Calculated properties

1. Zn2FeRh3O8 (R-3m, no. 166): r²SCAN+U lattice vibrational free energy at 50 K 70 meV/atom, lattice vibrational free energy at 100 K 69 meV/atom, lattice vibrational free energy at 200 K 61 meV/atom, lattice vibrational free energy at 298 K 47 meV/atom, lattice vibrational free energy at 600 K -33 meV/atom, lattice vibrational free energy at 1000 K -193 meV/atom